First-principles data

| Compound | Space group | System | Functional | Remark | Result |
|---|---|---|---|---|---|
| β-Ga2O3 | #12 | Cr_Ga, charge +2, spin 1/2, on the Ga site with 4 O at a mean 1.84 Å, about Cs symmetry, nucleus: Cr with 4 O at 1.67 to 1.71 Å, part of the defect and with the most spin | r2SCAN on HSE06 geometries | not checked against measurements | chromium-53 nuclear quadrupole coupling constant (NQCC) 13.0 MHz |
| α-quartz SiO2 | - | (N_O–Cu_i) defect complex, in the q = 0 charge state | r2SCAN | such values missed their lab check; the frozen core may make Si's shifts 10 to 20% too large | Si 2p ΔBE (initial state, defective minus perfect crystal, 2-atom average at 2.1 Å from the defect center) -0.77 eV; Si 2p binding energy shift from the defect-free crystal in the initial-state approximation, for one atom 3.6 Å from the defect centre (lower value of 2 site types at this distance) 0.51 eV; Si 2p BE(defective) − BE(pristine), initial state only, single atom, higher-valued of 2 kinds of site at 3.6 Å from the defect centre 0.58 eV |
| orthorhombic PtSi | #62 | suspended 0.57 nm diameter [010]-oriented nanowire, 6 atoms per unit cell, composition Pt3Si3 | PBEsol on rescaled r2SCAN geometries | this method missed its lab check on elements' work functions; run without spin, though it may be magnetic | work function 4.73 eV |
| tetragonal MoSi2 | #139 | suspended 1.06 nm diameter [100]-oriented nanowire, 21 atoms per unit cell, composition Mo7Si14 | r2SCAN | not checked against measurements; magnetic here, unlike the bulk, perhaps spuriously | energy per atom relative to the bulk crystal at 0 K 0.795 eV per atom; surface excess energy based on nominal area at 0 K 2.51 J m⁻² |
| amorphous indium zinc oxide with an atomic In:Zn ratio of 1:1 | - | O atom (neighbours Zn at 2.02 Å (which has 3 O), Zn at 2.03 Å (5 O), In at 2.06 Å (5 O), In at 2.15 Å (5 O); 2.67 Å from the defect) at an O vacancy (charge 0; the missing O was bonded to 3 In and 1 Zn; nearest metals Zn at 1.8 Å, In at 2.0 Å, In at 2.5 Å, In at 2.7 Å and Zn at 2.8 Å) | r2SCAN ΔSCF | not checked against measurements; a learned potential made the glass | O 1s binding energy relative to the average for oxygen in the defect-free film 0.23 eV |
| amorphous HfO2 with 6.7 OH/nm² | - | reaction OH* + HCOOH → O2CH* + H2O, A = 1.19 nm², P = 10 Pa | transition-state theory on HSE06-D3(BJ)//r2SCAN+rVV10 | r2SCAN+rVV10 missed its lab check on sticking probabilities; an upper limit; no saddle was found; one patch of a glass that a learned potential made | base-10 logarithm of the reactive sticking coefficient, 250 °C 0.0 |
| hexagonal AlN | #186 | O_N at the (0001) I2 stacking fault, in the q = +1 charge state | r2SCAN | not checked against measurements | dopant segregation energy at the site closest to the fault plane, taken from the side of the polar fault with the lower dopant energy, negative values meaning segregation is favored 0.225 eV; minimum segregation energy over sites near the planar fault, for the side of the polar fault on which the defect has the lower energy, negative if bound to the fault 0.021 eV |
| isolated Br⁰–In⁰ atom pair | - | lowest electronic state found, unrestricted calculation | scalar-relativistic r2SCAN | spin-contaminated, so the true ground state's may differ | net number of unpaired spins at a separation of 0.5 Å 2 |